cubic perovskite caesium lead bromide, -1.6% uniaxial strain along [111] / PW91 (remark: doubtful: the result may have an error that comes from the set-up or the analysis) / electron effective mass m*: 0.23 m_0
SnZrS4, 2D form, +1% biaxial strain in its plane / GLLB-SC / electron effective mass m*: 0.36 m_0
beta-silicon(IV) bromide, at 1.5 GPa / r²SCAN+D3(BJ) (remark: doubtful) / electron effective mass m*: 0.70 m_0
ordered Mg0.5Cd0.25Hg0.25Te [No. 8] / GLLB-SC / electron effective mass m*: 0.14 m_0